| compound | space group | system | method | remark | result |
|---|---|---|---|---|---|
| (11-20) Hf4GeC2Bi surface | P-6m2 | slab thickness = 8.3 Å | r2SCAN+SOC | doubtful: it includes the strain energy of another functional's geometry | surface energy per unit area 1.80 J/m^2 |
| Zr7In | Fm-3m | neutral antisite Zr on the In sublattice, simulation box of 32 atoms | DFT-PBEsol | - | electronic DOS in a window of about ±0.4 eV centered on the Fermi energy 1.344 states/eV per atom |
| Pd2Au2Al | I4/mmm | - | r2SCAN+SOC | - | electronic DOS in a window of about ±0.2 eV centered on the Fermi energy 0.289 states/eV per atom |
| (010) Ga5AlP4As2 surface | Cm | slab thickness = 5.8 Å | DFT-HSE06 | - | E_vac − E_VBM 5.88 eV |